First-principles data

The point defect Cl_S (site 1 of 5) in monoclinic Cd4Hg2S5Se in No. 8 (1 in 15) was studied in optB88-vdW (remark: doubtful: it includes the strain energy of another functional's geometry), where its substitutional energy equals -0.07 eV. Within SevenNet-l3i5 (machine-learned potential), the point defect Ge_Al in tetragonal TlAlF4 in No. 140 (1 in 4) is found to have a substitutional energy of 5.90 eV. Within DFT (LDA), B substituting for Si (site 5 of 5) in Sn2GeSi5 in R3m (1 in 20) is found to have a substitutional energy of 1.04 eV. Within DFT-PBEsol, the point defect Sb_Cr in a sheet of CrMn2O6 (1 in 4) (remark: doubtful: it includes the strain energy of another functional's geometry) is found to have a substitutional energy of 2.20 eV. The point defect F_O (site 1 of 4) in orthorhombic CdSn5O6 in No. 25 (1 in 12) was studied in DFT (LDA) (remark: doubtful: it includes the strain energy of another functional's geometry), where its substitutional energy equals -0.48 eV. Within LAK, C substituting for N (next to 1 Ge and 2 Si) in GeSi5N8 in I-4 (1 in 16) (remark: doubtful: it includes the strain energy of another functional's geometry) is found to have a substitutional energy of 2.99 eV. The point defect Ga_In in rhombohedral ZnInAlS4 in No. 160 (1 in 4) was studied in PBEsol+D3(BJ) (remark: doubtful: it includes the strain energy of another functional's geometry), where its substitutional energy equals 0.20 eV. Within DFT-PBE, the point defect Cl_S in orthorhombic CdZnSSe in No. 25 (1 in 8) (remark: doubtful) is found to have a substitutional energy of 0.58 eV. The point defect Te_As (site 1 of 2) in monoclinic In2Al2AsSb3 in No. 6 (1 in 4) was studied in DFT (LDA) (remark: doubtful: it includes the strain energy of another functional's geometry), where its substitutional energy equals 0.57 eV. Within PBE+D3(BJ), the point defect O_N in cubic Ge3N4 in No. 220 (1 in 16) (remark: doubtful: it includes the strain energy of another functional's geometry) is found to have a substitutional energy of -0.55 eV. The point defect Al_Si in rhombohedral ZnSiN2 in No. 160 (1 in 7) was studied in SCAN (remark: doubtful: it includes the strain energy of another functional's geometry), where its substitutional energy equals -0.93 eV. Within PET-MAD-S 1.6 (machine-learned potential), the point defect Al_Si (5-fold site) in tetragonal SrAuSi3 in No. 107 (1 in 15) is found to have a substitutional energy of -0.19 eV. Within SevenNet-0 (machine-learned potential), the point defect B_C in cubic C in No. 206 (1 in 32) is found to have a substitutional energy of 1.56 eV. Within DFT-r2SCAN, the point defect Ga_Pb in litharge (PbO) (1 in 16) (remark: doubtful: it includes the strain energy of another functional's geometry) is found to have a substitutional energy of 0.36 eV. Within PBE+D3, S substituting for Cl in rock-salt NaCl in Fm-3m (1 in 16) (remark: doubtful: it includes the strain energy of another functional's geometry) is found to have a substitutional energy of 3.55 eV. Au substituting for Pd in PtPdSi in F-43m (1 in 8) was studied in TPSS (remark: doubtful: it includes the strain energy of another functional's geometry), where its substitutional energy equals 1.35 eV. Within DFT-PBE, the point defect Ta_W (site 2 of 3) in monoclinic WMoSi4 in No. 3 (1 in 6) is found to have a substitutional energy of -0.57 eV. Within r2SCAN+D3(BJ), Sb substituting for Se (site 2 of 3) in W2SSe3 in P3m1 (1 in 12) is found to have a substitutional energy of 2.27 eV. Within PET-OMAD-S (machine-learned potential), the point defect Ga_Si in tetragonal TaSiAs in No. 129 (1 in 8) is found to have a substitutional energy of 0.50 eV. Ta substituting for Ti (site 2 of 2) in HfTi3O8 in Immm (1 in 9) was studied in PET-OMat-S (machine-learned potential), where its substitutional energy equals 0.15 eV. The point defect Sn_Sb in hexagonal SrCuSb in No. 194 (1 in 8) was studied in DFT-r2SCAN (remark: doubtful), where its substitutional energy equals 1.01 eV. The point defect P_C (site 3 of 3) in trigonal Sn5SiC6 in No. 157 (1 in 18) was studied in DFT-PBEsol, where its substitutional energy equals 0.94 eV. Co substituting for Ni (site 1 of 2) in TiPtNi2Si4 in Pm (1 in 8) was studied in PW91 (remark: doubtful: it includes the strain energy of another functional's geometry), where its substitutional energy equals 0.09 eV. Within DFT-PBEsol, Zn substituting for B (site 2 of 3) in GaB3As3Sb in Pmm2 (1 in 12) is found to have a substitutional energy of -0.43 eV. Within r2SCAN+D3(BJ), the point defect I_Se in monoclinic SnSSe in No. 10 (1 in 8) is found to have a substitutional energy of 0.27 eV. Within DFT-r2SCAN, the point defect S_O (4-fold site) in orthorhombic HfZr2TiO8 in No. 42 (1 in 16) is found to have a substitutional energy of 4.25 eV. Within MACE-MPA-0 (machine-learned potential), the point defect Bi_Se (site 3 of 4) in orthorhombic TaNbW2Se8 in No. 25 (1 in 16) (remark: doubtful: it includes the strain energy of another functional's geometry) is found to have a substitutional energy of 1.84 eV. The point defect Pb_In (site 3 of 3) in trigonal In3Al3P5As in No. 156 (1 in 12) was studied in DFT-PBEsol, where its substitutional energy equals 1.40 eV. Within DFT-PBE, Hg substituting for Al (site 1 of 4) in Ti2NbAl9 in C2/m (1 in 18) (remark: doubtful: it relaxed to a cell whose proportions differ from the given one's by over 8%) is found to have a substitutional energy of 1.39 eV. Within r2SCAN+rVV10, the point defect Al_Si (site 3 of 5) in monoclinic Sn2Si5Ge7 in No. 8 (1 in 15) (remark: doubtful) is found to have a substitutional energy of -0.25 eV. The point defect Bi_Te in trigonal Te in No. 152 (under +1.2% of biaxial strain in the (0001) plane, 1 in 27) was studied in PET-OMat-S (machine-learned potential) (remark: doubtful: it includes the strain energy of another functional's geometry), where its substitutional energy equals 0.14 eV. The point defect O_B in AlB2-type VB2 (1 in 16) was studied in DFT-PBE (remark: doubtful: it includes the strain energy of another functional's geometry), where its substitutional energy equals 2.24 eV.